Computed values

With hybrid DFT (HSE06), we obtain for a Ga vacancy near the interface of HfO2 on GaN(0001) (6.1 Å into the GaN from interface 1, the Ga face, (0001), of GaN against HfO2, at a site bonded to 4 N) (remark: one site in one model; a metastable level; a broken-symmetry spin state; this method missed its lab check) a vertical level above valence band of GaN (charge +1 to 0) of 1.12 eV, a relaxation energy after the vertical transition (charge +1 to 0) of 0.41 eV, a vertical level above valence band of GaN (charge 0 to +1) of 0.18 eV, a relaxation energy after the vertical transition (charge 0 to +1) of 0.52 eV and a mass-weighted displacement ΔQ between the charge states (+1/0) of 2.0 amu^½ Å.
With DFT-LDA, we obtain for perovskite SrTiO3 with 2 Sr replaced by Ba and 2 Ti by Zr in a supercell of 8 formula units (one SQS cell, fully relaxed to zero stress, Cc symmetry, pseudocubic axes with a ≤ b ≤ c, single domain at 0 K, constant strain) (remark: the same calculation in r2SCAN+rVV10 missed its lab check; seems to include a switch that may be irreversible; the cell is polar, so this may be a frozen ferroelectric's response; omits the quantum motion that keeps real SrTiO3 non-polar) a permittivity between fields of ±1 MV/cm (along b) of 152, a polarization induced by 1 MV/cm (along b, in the stiffer sense) of 6.28 μC/cm², an energy density stored at 1 MV/cm (along b, in the stiffer sense) of 2.90 J/cm³, a polarization induced by 1 MV/cm (along b, in the softer sense) of 20.38 μC/cm² and an energy density stored at 1 MV/cm (along b, in the softer sense) of 8.22 J/cm³.
Calculations on SiMe4 adsorbed on GaN(0001), with OH on three in four of the top Ga atoms and H2O on the rest (coverage 0.95 per nm², intact) with HSE06-D3//r2SCAN+rVV10 (remark: not checked against measurements; the slab has an unscreened polarization field; the surface is metastable, as it has a lower form) yield an adsorption energy (negative if bound) of -0.42 eV.
Calculations on Au on Si's site next to interstitial vanadium (V, which isn't a vacancy) in diamond cubic Si (Fd-3m) (net spin 2 μB at charge +2 and 1 μB at charge +1) with hybrid DFT (HSE06) (remark: may be a broken-symmetry spin state; such barriers missed their lab check, and real ones can be far lower) yield a Marcus capture barrier (electron capture at charge +2) of 2.49 eV, a classical capture barrier from the configuration-coordinate curves (hole capture at charge +1) of 0.00 eV and a Marcus capture barrier (hole capture at charge +1) of 0.00 eV.
Calculations on the aqueous conversion of [MoO3(C7H4O3)(H2O)]²⁻ (distorted octahedral, singlet, ligand bound by 1 carboxyl O and 1 phenolic O) to [MoO3(C7H4O3)]²⁻ (trigonal bipyramidal, singlet, ligand bound by 1 carboxyl O and 1 phenolic O) (balanced by liquid water; ligand, in any protonation state: salicylate) with LC-ωPBE-D3(BJ)/SMD//B3LYP-D4 with no outer waters (remark: not checked against measurements) yield a standard Gibbs energy change at 25 °C of -14.9 kJ/mol.
With r2SCAN+rVV10//rev-vdW-DF2, we obtain for the reaction SiCl4* → SiCl3* + Cl* on Si-terminated tetragonal MoSi2(112) precovered with 16.9 Si per nm² (1.24 nm² cell) (remark: the same calculation in rev-vdW-DF2 missed its lab check on clean surfaces' barriers; the surface itself rearranges; the layer rearranges into a lower form than its reference; the layer has a lower arrangement that the search missed; counts from the reactant's rearranged layer; DFT didn't follow the whole path) an activation barrier from the adsorbed reactant of 0.47 eV.
With DD-PBE0 on HSE06 geometries, we obtain for Ga on Ge's site next to a vacancy of Ge in diamond-cubic Ge (Fd-3m) (at the measured lattice, charge 0, spin 1/2, about Cs symmetry, nucleus: Ge with 4 Ge at 2.45 to 2.47 Å, 4.15 Å from the atom with the most spin) (remark: sensitive to the k-mesh) a net spin on the atom (in its Voronoi cell) of 0.032 electrons.
With hybrid DFT (HSE06), we obtain for Ge on Y's site next to a vacancy of O in cubic Y2O3 (Ia-3) (in its lowest form at each charge) (remark: an unsure charge correction; energies and stresses disagree on it; not checked against measurements) a relaxation volume (charge +3, Fermi level at the valence band top) of -6.4 Å³ and a relaxation volume (charge +3, Fermi level at the conduction band bottom) of 7.5 Å³.
With ωB97M-V/SMD//B3LYP-D4 with no outer waters, we obtain for [Pt(C3H3O4)(H2O)3]⁺ dissolved in water (square planar, singlet, ligand bound by 1 carboxyl O, protonated at carboxyl O; ligand, in any protonation state: malonate) a Wiberg bond order from Pt to the ligand's carboxyl O of 0.45, a lowest Wiberg bond order from Pt to water of 0.33 and a highest Wiberg bond order from Pt to water of 0.41.
Calculations on EtCpH(ads) on Ir(100) (EtCpH: 1-ethylcyclopentadiene) with optB88-vdW//rev-vdW-DF2 (remark: the same calculation in rev-vdW-DF2 missed its lab check on binding energies) yield a harmonic free energy of adsorption at 10 Pa (200 °C) of -1.56 eV, a harmonic free energy of adsorption at 10 Pa (300 °C) of -1.25 eV and a harmonic free energy of adsorption at 10 Pa (400 °C) of -0.95 eV.
Calculations on Ag on Al's site in wurtzite AlN (P63mc) (charge 0, spin 1, about C1 symmetry, nucleus: N with 3 Al at 1.87 to 1.89 Å and 1 Ag at 2.17 Å, with the most spin) with r2SCAN on HSE06 geometries (remark: in a test radical the isotropic part was over 25% off the all-electron value) yield an isotropic ¹⁴N hyperfine coupling a of 15.7 MHz and an axial ¹⁴N hyperfine coupling b (A∥ = a + 2b) of 10.7 MHz.
With DFT (r2SCAN), we obtain for substitutional Ti on the Hf site complexed with an interstitial N atom in monoclinic HfO2 (P21/c) (charge -1, on the O site with 3 Hf at 2.04 to 2.14 Å, atom: Ti with 7 O at 1.94 to 2.50 Å and 1 N at 1.98 Å, part of the defect) a Bader charge of Ti (ground state) of 2.23 e.
Calculations on the pre-reaction complex of the gas-phase protolysis Al(OH)2Cl + H2O → Al(OH)3 + HCl (2S+1 = 1) with r2SCAN-D4//ωB97X-D3(BJ) (remark: not checked against measurements) yield an enthalpy at 298 K relative to the separated reactants of -100.1 kJ/mol.
Calculations on gas-phase ligand exchange between ZrF4 and SiH2I2 to form ZrF3I and SiH2FI with ωB97M-V//ωB97X-D3(BJ) yield a Eckart tunneling factor at the highest transition state (100 °C) of 1, a Eckart tunneling factor at the highest transition state (200 °C) of 1, a Eckart tunneling factor at the highest transition state (300 °C) of 1 and a Eckart tunneling factor at the highest transition state (400 °C) of 1.
With HSE06 ΔSCF on r2SCAN geometries, we obtain for substitutional La on the Zr site complexed with substitutional Si on the Zr site in baddeleyite (ZrO2) (charge -1, atom: O with 1 Si at 1.67 Å, 1 Zr at 2.15 Å and 1 La at 2.39 Å, 1.7 Å from the defect) (remark: such values missed their lab check) a core-level O 1s binding-energy shift (relative to the same site in the perfect crystal) of 0.54 eV and a core-level O 1s binding-energy shift (relative to the mean over O's sites in the perfect crystal) of 0.29 eV.
With optB88-vdW//rev-vdW-DF2, we obtain for the Ni(CH2CHCH2)_ads → Ni_ads + CH2CHCH2_ads step on the Al-terminated NiAl(100) surface (remark: the same calculation in rev-vdW-DF2 missed its lab check) an activation barrier from the adsorbed reactant of 0.69 eV.